Computed values

Be on Ga's site next to a vacancy of Ga in wurtzite GaN (P63mc) (net spin 2 μB at charge -2 and 1 μB at charge -3) was studied in DFT-HSE06 (remark: the pair isn't bound at some charges; from an extrapolated curve; such barriers missed their lab check, and real ones can be far lower), where its electron capture barrier E$_{b}$ (classical, CCD, initial charge state q = -2) equals 0.07 eV.
An O atom (neighbours Ga at 1.86 Å (which has 4 O), Zn at 2.15 Å (5 O), In at 2.19 Å (5 O), In at 2.23 Å (6 O); 3.33 Å from the defect) at an O vacancy (charge 0; the missing O was bonded to 2 In and 2 Ga; nearest metals Ga at 1.7 Å, In at 1.9 Å, Ga at 2.6 Å, In at 2.7 Å and Ga at 3.6 Å) in amorphous In-Ga-Zn oxide (In:Ga:Zn = 2:3:1) (1 eV broadening, energy scale calibrated to ZnO's measured peak) was studied in LAK with a full core hole on r2SCAN geometries (remark: not checked against measurements; a learned potential made the glass), where its O K-edge absorption intensity at the top of peak 1 of 4 (as a cross section) equals 0.94 Mb, its cross section at the 2nd of 4 maxima in the O K-edge NEXAFS equals 0.93 Mb, its peak absorption cross section σ$_{peak}$ at the oxygen K edge (3rd peak out of 4) equals 0.60 Mb and its cross section at the 4th of 4 maxima in the O K-edge XANES equals 0.40 Mb.
V_O with added H near the a-ZrO$_{2}$/a-Al$_{2}$O$_{3}$ interface (within non-crystalline Al$_{2}$O$_{3}$, 0.1 Å from interface no. 1) was studied in DFT-r2SCAN (remark: one site in one model; the passivant doesn't stay bonded at the defect; includes a wider rearrangement of the stack; its depth differs with its charge; the same calculation in HSE06 missed its lab check), where its +3/+1 trap level above the valence band edge of amorphous ZrO$_{2}$ equals 2.55 eV.
Within DFT-HSE06, V_O + N near the interface of amorphous SiO$_{2}$ on beta-Ga$_{2}$O$_{3}$(-201) (1.0 Å into β-Ga$_{2}$O$_{3}$ from interface 1) (remark: one site in one model; this method missed its lab check) is found to have an isotropic HFCC (14N) of the atom with the largest spin population, charge state 0 of 30.0 MHz.
interstitial oxygen near the interface between amorphous HfO$_{2}$ and the underlying amorphous In$_{2}$O$_{3}$ (2.3 Å from interface 2 in a-In$_{2}$O$_{3}$, coordinated by 1 In and 1 O in the +2 charge state and by 3 In in the -2 charge state) was studied in DFT-HSE06 (remark: one site in one model), where its integrated spin density in charge state +1 equals 1 μB, its nearest-neighbor distance of the O atom, to O, charge state +1 equals 1.300 angstrom, its intrinsic atomic orbital (IAO) partial charge of O in charge state +1 equals -0.21 e and its largest atomic Hirshfeld spin population, on O, charge state +1 equals 0.48 μB.
A Zn atom (bonded to 4 O; 3.89 Å from the defect) at an O vacancy (charge 0; the missing O was bonded to 1 Ga and 3 Zn; nearest metals Zn at 1.4 Å, Ga at 1.7 Å, Zn at 2.5 Å, Zn at 2.7 Å and Zn at 2.8 Å) in amorphous Ga-Zn oxide (Ga:Zn = 1:2) was studied in HSE06 on r2SCAN geometries (remark: such values missed their lab check; a learned potential made the glass), where its nuclear quadrupole coupling constant C_Q of ⁶⁷Zn equals -20.2 MHz.
a neighbouring Fe_Mo + O_S defect pair in a free-standing 2H-MoS$_{2}$ monolayer was studied in rev-vdW-DF2 (remark: a lower bound, as the guest's own compounds aren't counted; not checked against measurements), where its Mo-rich neutral formation energy relative to bcc Fe for Fe and gas-phase O$_{2}$ for O equals 0.53 eV and its S-rich neutral formation energy relative to bcc Fe for Fe and gas-phase O$_{2}$ for O equals -0.81 eV.
Within r2SCAN+rVV10, isolated Pb atom on free-standing monolayer 1H-MoS$_{2}$ with one ring bounded by three vacant S columns (at its adsorption site) is found to have a Pb Bader charge of 0.37 e, a Hirshfeld magnetic moment of Pb of 0.00 μB, a total magnetic moment of 0.0 μB and a minimum Pb–Mo separation of 2.91 angstrom.
CH$_{3}$CH$_{2}$OH* + Cl* → CH$_{3}$CH$_{2}$O* + HCl* on Ru(0001) (5.9 Cl/nm² precoverage) (A = 1.02 nm²) was studied in rev-vdW-DF2, where its transition-state O–H bond length for the bond being broken equals 1.89 angstrom, its TS H···Cl distance (bond formation) equals 1.33 angstrom, its magnitude of the TS imaginary frequency with the slab atoms held fixed equals 250 cm^-1, its Bader charge on the adsorbate in the transition state (net) equals -0.42 e and its change in forward activation energy on including zero-point energy equals -0.13 eV.
Within harmonic transition-state theory on rev-vdW-DF2, the reaction TiCpCl3* → Ti(cyclo[CCHCHCHCH])Cl3* + H* on Al-terminated γ-TiAl(110) precovered with 7.3 Cl per nm² (A = 1.37 nm²) (remark: this method missed its lab check on clean surfaces' barriers; the surface itself rearranges; counts from the reactant's rearranged layer; the top may be too high, as its layer is in a higher form than the reactant's; the search may have missed a lower arrangement of the layer; may include a further rebuilding of the surface; the layer is metastable; any barrier to entering the layer is left out; may be too fast, as any rise to the separated fragments isn't counted) is found to have a common logarithm of the reaction probability per surface collision from the gas phase at 300 °C, layer blocking not included of -6.0.
hydrogen incorporated at one Si lattice site 4.4 Å beneath the Si-terminated (112) surface of MoSi$_{2}$ (tetragonal) (H displaced to one side of the vacant site, energy includes forming the vacancy) was studied in r2SCAN+rVV10 on rescaled rev-vdW-DF2 geometries (remark: the same calculation in rev-vdW-DF2 missed its lab check on pure metals), where its substitution energy of H for Si, H from gaseous ½ H$_{2}$, Si returned to solid Si equals 2.43 eV.
interstitial H in non-crystalline In-W oxide of metal ratio In:W = 14:1 (site average) was studied in DFT-r2SCAN (remark: a learned potential made the glass; not checked against measurements), where its E$_{m}$,min for one proton hop to another O, q = +1 equals 0.59 eV.